{"formula": "CoFe(PO4)2", "sg": "P2_1/m, no. 11", "xc": "r2SCAN+U", "elastic constant (C11) [GPa]": 139, "elastic constant (C12) [GPa]": 6.1, "elastic constant (C13) [GPa]": 56.5, "elastic constant (C22) [GPa]": 129, "elastic constant (C23) [GPa]": 3.2, "elastic constant (C33) [GPa]": 173}
{"formula": "NaIn2UI6", "sg": "R3, no. 146", "xc": "r2SCAN+U", "magnetisation [T]": 0.077}
{"formula": "K3Bi3NpS8", "sg": "R-3m, no. 166", "xc": "r2SCAN+rVV10", "hole mass (in the ab plane) [m_e]": 1.5}
{"formula": "Zr3Ru2Pd", "sg": "P4/mmm, no. 123", "xc": "r2SCAN", "quadrupole coupling size (Pd) [MHz]": 23.8, "highest NQR line (Pd) [MHz]": 7.13}